crystal & space group & system & functional & remark & result \\
\hline
ordered LaAs₀.₈Sb₀.₂ & I4/mmm & (001) in-plane biaxial strain of +0.75% & SG4 & - & volume 29.7 Å³/atom \\
Be2 Cd3 S5 & Imm2 & - & r2SCAN meta-GGA & - & transverse speed of sound in a polycrystal 2.611 km/s; elastic Debye temperature 318.8 K \\
Ca1 Mg6 Pd1 & P4/mmm & - & PET-OMAD-S (machine-learned potential) & - & energy of formation -0.10 eV/atom \\
SrCaSnGeSe4 & P2/m & - & HISS & doubtful: the cells may differ in a second way, such as a distortion that only some of them made, so their differences needn't come from the stated change & theoretical band gap 1.60 eV \\
Ag2 K1 O4 P1 & I-42m & - & r2SCAN meta-GGA & - & energy of formation -1.66 eV/atom \\
Be1 Cd1 Mg4 S6 & P2/m & - & TASK & - & hole mass (harmonic mean over directions) 0.702 m_e \\
Fe1 Ni1 Sn1 & F-43m & - & PBEsol+SOC & - & largest spin moment on one atom 2.902 μB; largest orbital moment on one atom, in size 0.098 μB \\
Sc2O2Se & P-3m1 & - & DFT (PBEsol) & - & elastic constant C13 88.79 GPa; elastic constant C33 239.0 GPa; elastic constant C44 89.98 GPa; Poisson's ratio (Hill average) 0.269; longitudinal speed of sound in a polycrystal 7.055 km/s; transverse speed of sound in a polycrystal 3.967 km/s \\